Computed values

orthorhombic CrSiS$_{3}$ [Cmce, no. 64]
functional: PBE
mean atomic volume: 22.1 Å³/atom